Calculated properties

| Compound | Space group | System | Theory | Product ρλ of resistivity and mean free path (constant mean free path, along a) [×10⁻¹⁶ Ω m²] | Product ρλ of resistivity and mean free path (constant mean free path, along c) [×10⁻¹⁶ Ω m²] | Product ρλ of resistivity and mean free path (constant mean free path, from the conductivity's mean over directions) [×10⁻¹⁶ Ω m²] |
|---|---|---|---|---|---|---|
| Li₂Sn₅ | P4/mbm | geometry optimized at the r²SCAN level | LAK | 10.9 | 10.5 | 10.7 |